Simulation summary

Compound, Case, Theory, Remark, Triplet energy relative to the singlet [eV]
a free-standing (0001) film of 6 cation layers cut from wurtzite (P63mc) GaN, "2×2 cell, with 4 × (OH⁻ added on the positive face and H⁺ added on the negative face) per 35 Å² cell", r2SCAN+rVV10, "not checked against measurements; unsure, as the film's gap is nearly or fully closed in r2SCAN+rVV10; rough", 1.2